Simulation summary

Calculations on the Σ7 (321) symmetric tilt boundary about [-111] in CsCl-type NiAl with sulfur in place of nickel (3.26 solute atoms/nm²) with PBEsol + Landauer transport (remark: the same calculation in r2SCAN missed its lab check on pure metals' clean boundaries; the solute changed the boundary's structure; may not be converged) yield an impurity-induced excess boundary resistance (resistance × area) of 0.663 fΩ m², a RA product of 1.37 fΩ m², a R̄ of 59.0 % and a G/A (Landauer) of 0.4303 ×10¹⁵ S/m².

Calculations on Mn in the Σ = 5 (210) symmetric tilt boundary of fcc Cu, tilt axis [001] (substitutional solute on the Cu site, 7.0 atoms nm⁻²) with LDA + Landauer transport (remark: the same calculation in r2SCAN missed its lab check on pure metals' clean boundaries; what a magnetic solute adds depends strongly on the functional; may not be converged) yield an impurity-induced excess boundary resistance (resistance × area) of 0.225 fΩ m², a RA product of 0.361 fΩ m², a R̄ of 29.5 % and a G/A (Landauer) of 0.8175 ×10¹⁵ S/m².

With r²SCAN + Landauer transport, we obtain for interstitial H at the asymmetric 70° grain boundary (10 -6 -4 1)/(8 -6 -2 -9) in hcp Ru (site ranked 1 of 112 from the most stable by a learned potential, 0.99 solute atoms per nm²) (remark: this method missed its lab check on pure metals' clean boundaries) an impurity-induced excess boundary resistance (resistance × area) of 0.009 fΩ m², a RA product of 0.769 fΩ m², an average reflection probability R for electrons incident from the (10 -6 -4 1) grain of 51.9 %, an average reflection probability R for electrons incident from the (8 -6 -2 -9) grain of 57.7 % and a G/A (Landauer) of 0.7129 ×10¹⁵ S/m².

Calculations on O_i in bcc Mo at the asymmetric Σ75 GB (3 -4 0)/(2 -11 10), 52.2° (site no. 11 of 142 in order of increasing energy from a machine-learning potential, 0.67 solutes per nm²) with r²SCAN + Landauer transport (remark: this method missed its lab check on pure metals' clean boundaries) yield an impurity-induced excess boundary resistance (resistance × area) of 0.063 fΩ m², a RA product of 1.01 fΩ m², an average reflection probability R for electrons incident from the (3 -4 0) grain of 54.6 %, an average reflection probability R for electrons incident from the (2 -11 10) grain of 53.9 % and a G/A (Landauer) of 0.5386 ×10¹⁵ S/m².

With PBEsol + Landauer transport, we obtain for the Σ7 (321) symmetric tilt boundary about [-111] in CsCl-type RuAl with chlorine in place of ruthenium (1.0 solute atoms/nm²) (remark: the same calculation in r2SCAN missed its lab check on pure metals' clean boundaries; may not be converged) an impurity-induced excess boundary resistance (resistance × area) of 0.14 fΩ m², a RA product of 1.21 fΩ m², a R̄ of 62.3 % and a G/A (Landauer) of 0.5153 ×10¹⁵ S/m².

Calculations on Si at the Σ11 (113)[1-10] symmetric tilt grain boundary in fcc Al (substituting for Al, 2.52 solute atoms per nm²) with LAK + Landauer transport (remark: the same calculation in r2SCAN missed its lab check on pure metals' clean boundaries; may not be converged) yield an impurity-induced excess boundary resistance (resistance × area) of 0.013 fΩ m², a RA product of 0.374 fΩ m², a R̄ of 34.5 % and a G/A (Landauer) of 0.9245 ×10¹⁵ S/m².

With PBEsol + Landauer transport, we obtain for Si replacing Ni at a (110) twin boundary in NiSi (MnP-type) (2.94 solute atoms/nm²) (remark: the same calculation in r2SCAN missed its lab check on pure metals' clean boundaries; may not be converged) an impurity-induced excess boundary resistance (resistance × area) of 0.12 fΩ m², a RA product of 1.27 fΩ m², a R̄ of 43.9 % and a G/A (Landauer) of 0.3454 ×10¹⁵ S/m².

With r²SCAN + Landauer transport, we obtain for a symmetric [1-10] tilt grain boundary on the (112) plane of C11b MoSi2 containing P in place of Mo (2.44 solute atoms/nm²) (remark: this method missed its lab check on pure metals' clean boundaries; may not be converged; sensitive to the cell, as the crystal has few channels) an impurity-induced excess boundary resistance (resistance × area) of 11.9 fΩ m², a RA product of 26.7 fΩ m², a R̄ of 77.6 % and a G/A (Landauer) of 0.02905 ×10¹⁵ S/m².

With r²SCAN + Landauer transport, we obtain for O in the Σ = 5 (210) symmetric tilt boundary of fcc Ir, tilt axis [001] (interstitial dopant, areal concentration 6.05×10¹⁸ m⁻²) (remark: this method missed its lab check on pure metals' clean boundaries; the solute changed the boundary's structure; may not be converged) an impurity-induced excess boundary resistance (resistance × area) of 0.219 fΩ m², a RA product of 0.677 fΩ m², a R̄ of 58.1 % and a G/A (Landauer) of 0.8585 ×10¹⁵ S/m².

With LAK + Landauer transport, we obtain for S at the Σ11 (113)[1-10] symmetric tilt grain boundary in fcc Rh (interstitial dopant, areal concentration 1.19×10¹⁸ m⁻²) (remark: the same calculation in r2SCAN missed its lab check on pure metals' clean boundaries; may not be converged) an impurity-induced excess boundary resistance (resistance × area) of 0.041 fΩ m², a RA product of 0.227 fΩ m², a R̄ of 35.1 % and a G/A (Landauer) of 1.541 ×10¹⁵ S/m².

With PBEsol + Landauer transport, we obtain for P substituting for Cu at the (211) twin boundary in θ-CuAl2 (1.36 solute atoms/nm²) (remark: the same calculation in r2SCAN missed its lab check on pure metals' clean boundaries; may include another fault beside the boundary; may not be converged) an impurity-induced excess boundary resistance (resistance × area) of 0.056 fΩ m², a RA product of 0.922 fΩ m², a R̄ of 47.7 % and a G/A (Landauer) of 0.5168 ×10¹⁵ S/m².

With PBEsol + Landauer transport, we obtain for Ti substituting for Si at the (101) twin boundary in C54 TiSi2 (2.49 solute atoms per nm², with a the shortest axis and c the longest) (remark: the same calculation in r2SCAN missed its lab check on pure metals' clean boundaries; may not be converged) an impurity-induced excess boundary resistance (resistance × area) of 1.33 fΩ m², a RA product of 2.30 fΩ m², a R̄ of 59.7 % and a G/A (Landauer) of 0.2590 ×10¹⁵ S/m².

Calculations on Ni at the Σ3 (111)[1-10] symmetric tilt grain boundary in bcc W (interstitial, 5.75 solute atoms per nm²) with PBEsol + Landauer transport (remark: the same calculation in r2SCAN missed its lab check on pure metals' clean boundaries; may not be converged) yield an impurity-induced excess boundary resistance (resistance × area) of -0.48 fΩ m², a RA product of 0.932 fΩ m², a R̄ of 46.4 % and a G/A (Landauer) of 0.4978 ×10¹⁵ S/m².